DFT results

[r²SCAN] Rh2TeO6 (space group P42/mnm), (100) surface, ending in 3 O over Rh2Te: directionally averaged tensile surface stress = 1.7 N/m
[r2SCAN with HSE06 band edges] hexagonal Rb2ThF6 (space group No. 189), praseodymium substitutional on thorium (Pr_Th), in the growth environment that most promotes this defect (remark: further charges may be stable): defect formation energy with EF halfway between the VBM and CBM = -1.56 eV